{"formula": "the gas-phase dissociation InClBr⁻ → InCl + Br⁻", "xc": "ωB97M-V//ωB97X-D3(BJ)", "remark": "not checked against measurements", "dissociation energy at 0 K [eV]": 1.40}